DFT results

We ran r2SCAN+rVV10 with HSE06 band edges on interstitial H (H_i) in KLaTe2 in R-3m, rhombohedral and found that its transition level above valence band (+1/-1) is 0.99 eV and its transition level below conduction band (+1/-1) is 1.22 eV.
We ran HSE06 on the O self-interstitial (O_i) in OZn in P6_3mc, hexagonal and found that its transition level above valence band (+1/0) is 0.33 eV and its transition level below conduction band (+1/0) is 2.11 eV.
We ran r2SCAN+rVV10 with HSE06 band edges on an As vacancy (V_As) in As3Ge3Rb in Pnma, orthorhombic (site 4c at 0.12 0.25 0.42) (remark: further charges may be stable) and found that its transition level above valence band (+1/0) is 0.49 eV and its transition level below conduction band (+1/0) is 0.74 eV.
When substitutional Cr on the Sn site (Cr_Sn) in O4SnSr2 in Cmce, orthorhombic is calculated with HSE06, the transition level above valence band (+2/+1) is 0.21 eV, the transition level below conduction band (+2/+1) is 4.40 eV, the transition level above valence band (+1/0) is 1.09 eV, the transition level below conduction band (+1/0) is 3.51 eV, the transition level above valence band (0/-1) is 2.06 eV and the transition level below conduction band (0/-1) is 2.55 eV.
When substitutional As on the Ge site (As_Ge) in trigonal F6GeK2 is calculated with HSE06 (remark: further charges may be stable), the transition level above valence band (+1/-1) is 5.68 eV and the transition level below conduction band (+1/-1) is 3.06 eV.
We ran r2SCAN+rVV10 with HSE06 band edges on substitutional F on the Te site (F_Te) in AgAlCdTe3 in Cm, monoclinic (site 2a at 0.5 0 0.26) and found that its transition level above valence band (+1/-1) is 0.78 eV and its transition level below conduction band (+1/-1) is 0.55 eV.
When antisite Ga on the La sublattice (Ga_La) in GaLa3O6 in Cmc2_1, orthorhombic (site 8b at 0.19 0.39 0.04) is calculated with r2SCAN with HSE06 band edges (remark: further charges may be stable), the transition level above valence band (+2/0) is 1.27 eV, the transition level below conduction band (+2/0) is 4.21 eV, the transition level above valence band (0/-2) is 3.86 eV and the transition level below conduction band (0/-2) is 1.62 eV.
When interstitial H (H_i) in O4SiTi in F-43m, cubic is calculated with DD-RSH-CAM, the transition level above valence band (+1/0) is 5.19 eV, the transition level below conduction band (+1/0) is 4.29 eV, the transition level above valence band (0/-1) is 8.19 eV and the transition level below conduction band (0/-1) is 1.29 eV.